DFT results

* perovskite AlCTi3: DFT (r2SCAN) (remark: without LO-TO splitting) highest zone-center phonon frequency 693 cm-1
* BaHgSb2Sr (Cmc21, no. 36): DFT (r2SCAN) (remark: without LO-TO splitting) highest zone-center phonon frequency 149 cm-1
* CN5Zr6 (P-31m, no. 162): DFT (PBEsol) (remark: without LO-TO splitting) highest zone-center phonon frequency 679 cm-1
* CrLa2MoO8 (C2, no. 5), +3% uniaxial strain along [001]: DFT (r2SCAN) (remark: without LO-TO splitting) highest zone-center phonon frequency 882 cm-1